Si: silicon with 3 Si removed, in charge state −1, structure de127c; PBEsol; ΔE vs. initial structure: -0.99 eV